First-principles data

Formula; System; Functional; Remark; Reaction energy of filling the O vacancy (negative if favourable) (from ½Cl2, charge 0 when empty and +1 when filled, Fermi level at the conduction band minimum) [eV]; Reaction energy of filling the O vacancy (negative if favourable) (from ½Cl2, charge +2 when empty and +1 when filled, Fermi level at the conduction band minimum) [eV]
Cl on O's site in amorphous In-Ga-Zn oxide (In:Ga:Zn = 5:1:3); at an O site originally bonded to Zn at 1.99 Å, In at 2.05 Å, In at 2.09 Å; HSE06 (relaxed in HSE06); "a learned potential made the glass; not checked against measurements; one site in one model; includes a lasting rearrangement of the glass"; -2.06; -2.14